First-principles data

A phosphorus dopant on a silicon site (P_Si) in LiGaSi2O6 in C2/c was studied in r2SCAN with HSE06 band edges (remark: The perfect crystal gains by a distortion that a defect or a carrier set off in another calculation, so it is probably unstable at 0 K, and these numbers are for the undistorted form), where its full width at half maximum of the emission band at room temperature for hole capture at charge 0 equals 0.92 eV. Within r2SCAN with HSE06 band edges, a lithium dopant on a magnesium site (Li_Mg) in forsterite (Mg2SiO4) in Pnma (site 4a at 0 0 0) (remark: further charges may be stable) is found to have an emission linewidth at room temperature for electron capture by the 0 charge state of 0.82 eV. Within r2SCAN with HSE06 band edges, a magnesium dopant on a scandium site (Mg_Sc) in NH4ScAs2O7 in P21/c (remark: further charges may be stable; The perfect crystal gains by a distortion that a defect or a carrier set off in another calculation, so it is probably unstable at 0 K, and these numbers are for the undistorted form) is found to have an emission linewidth at room temperature for electron capture by the 0 charge state of 0.80 eV. A nitrogen dopant on an oxygen site (N_O) in olivine-type Ca2GeO4 (site 4c at 0.41 0.25 0.26) was studied in r2SCAN with HSE06 band edges, where its full width at half maximum of the emission band at room temperature for hole capture at charge -1 equals 0.64 eV.